We ran r²SCAN on epsilon-FeSi in P213 (no spin) and found that its atomic volume is 10.7 A^3/atom. We ran r²SCAN+rVV10 on AlSF7 in P-1 and found that its atomic volume is 13.1 A^3/atom.